PET-MAD-S 1.6+D3(BJ) (machine-learned potential) run on trigonal HfTi₃Sn₂C₆ (space group #156) finished: lowest ω_opt(Γ) (< 0 if imaginary) = 52.83 cm-1, lattice thermal conductivity (κ_xx + κ_yy + κ_zz)/3 at 300 K = 47.55 W/(m K), phonon thermal conductivity κ_ph in the plane normal to c at 300 K = 61.09 W/(m K), phonon thermal conductivity along the c-axis at 300 K = 20.45 W/(m K), average κ_L at 300 K (isotopically pure) = 55.73 W/(m K)
TPSS run on rhombohedral Ga₄AlPSb₄ (space group #160) finished: DOS within ~0.2 eV of E_F = 0.035 states/eV per atom
SOGGA run on rhombohedral HgHfN₂ (space group #166) finished: reciprocal of the direction-averaged inverse hole effective mass = 0.459 mₑ
DFT (r2SCAN) run on kesterite Li₂CuPS₄ finished: ΔH_f = -0.86 eV per atom
HSE06+D3(BJ) run on monoclinic Ga₂Sb₂Te₅Se (space group #8) (remark: without LO-TO splitting) finished: top zone-centre optical mode = 267 cm-1
DFT (PBEsol) run on monoclinic BaCaNi (space group #11) finished: volume per atom = 33.0 A^3/atom
DFT (r2SCAN) run on trigonal InGaN₂ (space group #156), -2% [0001] uniaxial strain finished: lowest ω_opt(Γ) (< 0 if imaginary) = 108.3 cm-1
MACE-MPA-0 (machine-learned potential) run on tetragonal SrNbNO₂ (space group #99) (remark: doubtful: it relaxed to a cell whose proportions differ from the given one's by over 8%) finished: ΔH_f = -2.30 eV per atom